compound; space group; functional; remark; formation energy [eV/atom]; measured
Sn3NiAg2La3; P-62m; HSE06; -; -0.6; -
SnVTi; I4/mmm; PET-MAD-S 1.6 (machine-learned potential); -; -0.2; -
lukechangite Ce2Na3C4O12F; -; SevenNet-0 (machine-learned potential); -; -2.2; -
Al3Ti2; I4/mmm; PET-OMAD-S (machine-learned potential); -; -0.2; -
Sc2LiAgHf2Se8; Imm2; vdW-DF-cx; doubtful: it includes the strain energy of another functional's geometry; -1.3; -
AgRhMg6; I4/mmm; r2SCAN+SOC; doubtful: it includes the strain energy of another functional's geometry; -0.2; -
Ni3CoB4; Cm; optPBE-vdW; -; -0.2; -
CuPt2; I4/mmm; PBEsol; -; -0.1; -
Ga2Pt4Ca3; C2/m; HSE06; doubtful: it includes the strain energy of another functional's geometry; -1.0; -
AgYSrSTe2; Cmcm; HSE06; -; -1.5; -
HfPtGe; Pnma; mBEEF; doubtful: it includes the strain energy of another functional's geometry; -1.0; -
Hg3Pb3SeTe2S3; Cm; LDA; doubtful: it includes the strain energy of another functional's geometry; -0.3; -
Ni2YSb2; P4/nmm; r2SCAN; -; -0.6; -
GaAlCs2C4O12; P-1; MACE-MPA-0 (machine-learned potential); -; -1.9; -
Mo3Ti2; C2/m; r2SCAN; -; -0.1; -
Sb4In2Se7SCl2; P1; PBEsol; -; -0.4; -
Ti4CuBi2; I4/mcm; LDA; doubtful: it includes the strain energy of another functional's geometry; -0.2; -
Al2Zn2Au5; C2/m; BLYP; doubtful: it includes the strain energy of another functional's geometry; -0.2; -
Nb3SiN; Cmcm; HSE06; doubtful: it includes the strain energy of another functional's geometry; -1.0; -
Cu7GaSi2; I4/mmm; r2SCAN; -; 0.0; -
WV2Si3Ge3; C2; MACE-MPA-0 (machine-learned potential); -; -0.2; -
In3CuPt2La3; P-62m; r2SCAN; -; -0.9; -
TaNi4Al5; P4/mmm; SevenNet-l3i5 (machine-learned potential); -; -0.6; -
Sc5Sb4Te; I4/m; PBEsol; -; -1.0; -
Pt2IrMo3; P2/m; r2SCAN; -; -0.4; -
CoSi; P21/c; MACE-MPA-0 (machine-learned potential); -; -0.6; CoSi (P213): formation enthalpy = -100 kJ/mol, or -0.52 eV/atom (298 K)
InPd5AgSb; I4mm; HSE06; -; -0.5; -
AuSr2N; R3m; LDA; doubtful: it includes the strain energy of another functional's geometry; -0.7; -
CrHfS2Te2; P2/m; r2SCAN+rVV10; doubtful: it includes the strain energy of another functional's geometry; -0.9; -
GaHg2CuS4; I-4; r2SCAN+D3(BJ); -; -0.5; -
Pb3S2Se; Immm; r2SCAN+SOC; doubtful: it includes the strain energy of another functional's geometry; -0.6; -
TiNb2Ge; Cmcm; r2SCAN+D3(BJ)-ATM; -; -0.3; -